Computed values

With MACE-MPA-0 (machine-learned potential), we obtain for copper gallium disulfide (CuGaS2) (P63/mmc) a softest optical mode frequency at q = 0 (negative if unstable) of 21.43 1/cm.
Experimentally, W (Im-3m) has a longitudinal speed of sound of 5.41 km/s (bulk (plate) velocity, drawn), a transverse speed of sound of 2890 m/s (298 K, annealed) and a Debye temperature of 310 K (3-layer polytype, calorimetric, Debye curve fitted where Cm = half of 3R). With PET-OMAD-S (machine-learned potential), we obtain for W (Im-3m) a longitudinal wave speed c_L in a polycrystal of 4.829 km/s, a transverse elastic wave velocity in the polycrystal of 2.473 km/s and a Debye temperature from elastic constants of 329.4 K.
Calculations on MgCuO2 (P4mm) with rev-vdW-DF2 yield a V/N of 10.2 Å^3/atom.
Calculations on TiW (P4/mmm) with DFT-r2SCAN yield an average DOS within approximately ±0.2 eV of the Fermi level of 0.869 states/eV per atom, an average electron speed at the Fermi level of 5.093 10⁵ m/s, a spin polarisation near the Fermi level of 1.16 % and a highest spin magnetic moment among all atomic sites of 0.654 Bohr magnetons.
Calculations on Zn6AlSb (R-3m) with DFT (LDA) yield an average DOS within approximately ±0.2 eV of the Fermi level of 0.355 states/eV per atom.
Calculations on TiSnS4 (P2/m) with rVV10 yield an average DOS within approximately ±0.4 eV of the Fermi level of 0.213 states/eV per atom.
Calculations on Ho3Fe4Ge4 (Immm) with DFT-PBE yield a length of lattice vector a of 4.145 Å, a b-axis length of 6.775 Å and a c of 13.40 Å.
Calculations on LiBaPrTeO6 (F-43m) with HSE03 (remark: doubtful) yield a highest spin magnetic moment among all atomic sites of 1.985 Bohr magnetons.